Calculations on Se on O's site in monoclinic ZrO2 in P21/c (charge -1, spin 1/2, on the O site with 3 Zr at a mean 2.09 Å, about C1 symmetry, nucleus: Zr with 7 O at 2.06 to 2.31 Å, 5.59 Å from the atom with the most spin) with DD-PBE0 on HSE06 geometries (remark: hardly checked against measurements for such a metal; the orbital term is left out, and may be large; the isotropic part lacks core polarization) yield a Zr-91 spin-dipolar hyperfine constant A_dip (A∥ = A_iso + 2A_dip) of 0.29 MHz.

Calculations on C replacing O neighboring W replacing Hf (CO–WHf) in HfZrO₄ (hafnium zirconate) in Pc, No. 7 (polar orthorhombic phase, Hf and Zr in alternate (001) planes, charge -1, spin 1/2, on the O site with 1 Hf and 2 Zr at a mean 2.11 Å, about C1 symmetry, nucleus: Zr with 7 O at 2.04 to 2.24 Å, 3.41 Å from the atom with the most spin) with r²SCAN on HSE06 geometries (remark: hardly checked against measurements for such a metal; the isotropic part lacks core polarization; in a test radical the isotropic part was over 25% off the all-electron value) yield a Zr-91 spin-dipolar hyperfine constant A_dip (A∥ = A_iso + 2A_dip) of 0.63 MHz.